DFT results

- K₂NaAlAs₂ (Ibam, #72): HSE06 hybrid DFT calculated band gap 1.9 eV
- Mg₄Mo₂O₉ (C2/c, #15): r2SCAN, with HSE06's ε∞ static dielectric constant 16
- TaTe₄(210) surface (P4/mcc, #124): r2SCAN meta-GGA work function φ 4.2 eV
- ZnGeO3 (Pnma), Sc on Ge's site: r2SCAN, against HSE06's band edges acceptor transition level relative to the valence band maximum 0.71 eV, deepest defect level measured from the nearest band edge 0.71 eV